Computed values

According to HSE06 ΔSCF, a Si atom (bonded to 3 O at 1.63 to 1.64 Å and 1 Si at 2.33 Å; 1.3 Å from the defect's centre; 5.2 Å into the amorphous SiO2 from the interface) at an O vacancy (charge 0; 5.8 Å into the amorphous SiO2 from the interface) in a stack of orthorhombic Hf₀.₅Zr₀.₅O₂(100) film on an amorphous SiO₂ substrate (remark: atoms' shifts narrowly missed their lab check; one small model of the interface; the alloy is an ordered stand-in; the frozen core made Si's shifts 12% too large in test molecules) has a ΔEB(Si 2p) relative to the same atom in the defect-free system of -0.66 eV.

At the PBEsol ΔSCF on HSE06 geometries level, a Si atom (bonded to 1 H at 1.48 Å, 2 O at 1.62 to 1.64 Å and 1 Si at 2.30 Å; bonded to the added H; at the interface) at interstitial H (charge -1; 1.0 Å into the amorphous SiO2 from the interface) in a stack of SiO2 on Si0.5Ge0.5(001) strained to Si (remark: atoms' shifts narrowly missed their lab check; one small model of the interface; the alloy is an ordered stand-in; includes a wider rearrangement of the stack; atoms move off their sites; the frozen core made Si's shifts 12% too large in test molecules) shows a shift in the silicon 2p core-electron binding energy from its mean inside the pristine Si₀.₅Ge₀.₅ of 1.27 eV, a Si 2p initial-state shift with respect to the average binding energy in the interior of the Si₀.₅Ge₀.₅ without the defect of 0.13 eV and a screening contribution to the Si 2p core-level shift, referenced to the average inside the Si₀.₅Ge₀.₅ without the defect of 1.14 eV.

At the HSE06 ΔSCF on r2SCAN geometries level, substitutional arsenic on the silicon site next to a carbon-on-silicon antisite defect in 4H-carborundum (4H polytype, charge +1, on the Si site with 4 C at 1.88 to 1.89 Å, atom: Si with 4 C at 1.86 to 1.95 Å, 3.1 Å from the defect) (remark: such values missed their lab check; the frozen core may make Si's shifts 10 to 20% too large) shows a Si 2p binding energy shift with respect to the corresponding site in the pristine bulk of 0.47 eV and a Si 2p XPS chemical shift vs. the mean of all silicon sites in the defect-free crystal of 0.45 eV.

According to r2SCAN ΔSCF on HSE06 geometries, a Si atom (bonded to 3 Si at 2.34 to 2.36 Å and 1 Ge at 2.37 Å; 4.9 Å from the defect's centre; 7.6 Å into the Si0.75Ge0.25 from the interface) at interstitial H (charge +1; 6.8 Å into the Si0.75Ge0.25 from the interface) in a stack of SiO₂ on Si₀.₇₅Ge₀.₂₅(001) pseudomorphic to Si (remark: atoms' shifts narrowly missed their lab check; one small model of the interface; the alloy is an ordered stand-in; the frozen core made Si's shifts 12% too large in test molecules) has a shift in the silicon 2p core-electron binding energy from its mean inside the pristine Si₀.₇₅Ge₀.₂₅ of 0.25 eV.

At the r2SCAN ΔSCF on HSE06 geometries level, a Si atom (bonded to 1 H at 1.49 Å, 2 O at 1.63 Å and 1 Si at 2.44 Å; bonded to the added H; 0.5 Å into the amorphous SiO2 from the Si/SiO2 interface at the channel's upper face) at interstitial H (charge 0; spin moment 1 μB; 1.4 Å into the amorphous SiO2 from the Si/SiO2 interface at the channel's upper face) in a stack of HfO2/SiO2 on Si(001) (remark: atoms' shifts narrowly missed their lab check; one small model of the interface; the mean of any spin-split line; the frozen core made Si's shifts 12% too large in test molecules; includes this model's interface dipole) shows a Si 2p core-level shift relative to the mean binding energy inside defect-free Si of 2.20 eV.

At the HSE06 ΔSCF level, a Si atom (bonded to 2 O at 1.62 to 1.63 Å and 2 Ge at 2.36 Å; bonded to the added O; 0.4 Å into the Si0.75Ge0.25 from the Si0.75Ge0.25/SiO2 interface at the channel's lower face) at a Si dangling bond (backed by two Ge and one O) with added OH (charge 0; 0.4 Å into the amorphous SiO2 from the Si0.75Ge0.25/SiO2 interface at the channel's lower face) in a stack of HfO₂/SiO₂ on strained Si₀.₇₅Ge₀.₂₅(001) lattice-matched in plane to Si (remark: atoms' shifts narrowly missed their lab check; one small model of the interface; the alloy is an ordered stand-in; the frozen core made Si's shifts 12% too large in test molecules) shows a ΔEB(Si 2p) relative to the same atom in the defect-free system of 0.49 eV.

According to r2SCAN ΔSCF, C on As's site next to Si on Ga's site in zinc-blende GaAs (space group F-43m) (charge 0, atom: Si with 1 C at 1.90 Å and 3 As at 2.45 Å, part of the defect) (remark: such values missed their lab check; one k-point can split like atoms by about 0.3 eV; the frozen core may make Si's shifts 10 to 20% too large) has a Si 2p core-level binding energy shift relative to substitutional Si on the Ga site in charge state +1 of -0.20 eV, an initial-state component of the Si 2p XPS chemical shift, referenced to silicon substituting for gallium in the +1 charge state of -0.28 eV and a final-state screening term in ΔEB(Si 2p) relative to Si_Ga(q = +1) of 0.08 eV.

According to r2SCAN ΔSCF on HSE06 geometries, a Si atom (bonded to 1 Br at 2.22 Å and 3 Si at 2.32 to 2.40 Å; bonded to the added Br; 0.9 Å into the Si from the interface) at a Si dangling bond (backed by three Si, a model of the Pb1 centre) with added Br (charge 0; at the interface) in a stack of SiO₂/Si(001) stack (remark: atoms' shifts narrowly missed their lab check; one small model of the interface; the frozen core made Si's shifts 12% too large in test molecules) has a ΔEB(Si 2p) relative to the same atom in the defect-free system of 0.57 eV.

According to PBEsol ΔSCF on HSE06 geometries, a Si atom (bonded to 3 O at 1.63 to 1.64 Å and 1 Si at 2.41 Å; 1.4 Å from the defect's centre; 2.6 Å into the amorphous SiO2 from the interface at the Si face (0001) of 4H-SiC) at an O vacancy (charge 0; 2.7 Å into the amorphous SiO2 from the interface at the Si face (0001) of 4H-SiC) in a stack of SiO₂/4H-SiC stack with (0001) and (000-1) interfaces (remark: atoms' shifts narrowly missed their lab check; one small model of the interface; the frozen core made Si's shifts 12% too large in test molecules; includes this model's interface dipole) has a Si 2p XPS chemical shift from the mean binding energy in the defect-free 4H-SiC interior of 1.56 eV, an initial-state component of the Si 2p binding-energy shift, referenced to the average peak position inside pristine 4H-SiC of 0.59 eV and a screening contribution to the Si 2p binding-energy shift, referenced to the average peak position inside the 4H-SiC without the defect of 0.97 eV.

According to PBEsol ΔSCF on HSE06 geometries, a Si atom (bonded to 4 N at 1.77 to 1.91 Å; 3.5 Å from the defect's centre; 1.4 Å into the amorphous Si3N4 from the interface at the N face (000-1) of GaN) at interstitial H (charge +1; 0.2 Å into the amorphous Si3N4 from the interface at the N face (000-1) of GaN) in a stack of slab of GaN with Si₃N₄-covered polar faces (remark: atoms' shifts narrowly missed their lab check; one small model of the interface; the frozen core made Si's shifts 12% too large in test molecules) has a ΔEB(Si 2p) relative to the same atom in the defect-free system of 0.28 eV, a Si 2p core-level shift in the initial-state approximation, with respect to the same atom in the absence of the defect of 0.29 eV and a final-state relaxation contribution to the Si 2p BE shift vs. the same atom with no defect of -0.01 eV.

According to HSE06 ΔSCF, a Si atom (bonded to 3 O at 1.59 to 1.60 Å and 1 F at 1.61 Å; bonded to the added F; 3.4 Å into the amorphous SiO2 from the interface) at an O vacancy with added 2 F (charge 0; 1.8 Å into the amorphous SiO2 from the interface) in a stack of amorphous InGaZnO₄ capped with amorphous SiO₂ (model no. 2) (remark: atoms' shifts narrowly missed their lab check; one small model of the interface; the frozen core made Si's shifts 12% too large in test molecules) has a ΔEB(Si 2p) relative to the same atom in the defect-free system of 1.12 eV.

According to PBEsol ΔSCF on HSE06 geometries, a Si atom (bonded to 3 O at 1.62 to 1.66 Å and 1 Si at 2.44 Å; 1.4 Å from the defect's centre; 5.7 Å into the amorphous SiO2 from the interface) at an O vacancy (charge 0; 5.5 Å into the amorphous SiO2 from the interface) in a stack of SiO₂-on-GaN heterostructure with (11̄00) substrate orientation (remark: atoms' shifts narrowly missed their lab check; one small model of the interface; the frozen core made Si's shifts 12% too large in test molecules) has a Si 2p core-level shift with respect to the mean binding energy in the interior of a-SiO₂ without the defect of -0.38 eV, an initial-state part of ΔEB(Si 2p) w.r.t. the mean EB of interior sites in amorphous SiO₂ with the defect absent of 0.05 eV and a final-state contribution to the Si 2p core-level shift relative to the mean line inside defect-free amorphous SiO₂ of -0.43 eV.